First-principles data

Task: estimate the hybrid DFT (HSE06) result for TaCo₂Cu in P4/mmm.
Answer: theoretical band-gap energy 0.00 eV

Task: estimate the mTASK result for ordered Ga₀.₄Al₀.₆Sb in I-4m2.
Answer: theoretical band-gap energy 1.52 eV

Task: estimate the hybrid DFT (HSE06) result for LaBiAl2O6 in R3 (+1% biaxial strain in the (0001) plane).
Answer: theoretical band-gap energy 4.56 eV

Task: estimate the hybrid DFT (HSE06) result for Ag₃VO₄ in Imm2.
Answer: theoretical band-gap energy 0.95 eV